First-principles data

formula & symmetry & functional & electron band mass [mₑ] \\
\hline
Hf4Sn2SiGeO16 & Pmmm & SCAN & 0.36 \\